Calculated properties

According to HSE, the V_Hf-Ti_Hf complex in hafnon (hafnium orthosilicate) (charge -1, spin 1/2, about C1 symmetry, nucleus: Ti with 7 O at 1.81 to 2.15 Å, part of the defect, 4.0 Å from the atom with the most spin) (remark: transition-metal guests' couplings missed their lab check; this charge is never the stable one) has a smallest-magnitude principal value of the ⁴⁷Ti hyperfine tensor of 0.05 MHz, a principal value of A(⁴⁷Ti) with the second-largest magnitude of 0.06 MHz, a ⁴⁷Ti hyperfine matrix eigenvalue with the largest absolute value of -0.13 MHz and a core-polarization contribution to the ⁴⁷Ti isotropic hyperfine coupling of -0.02 MHz.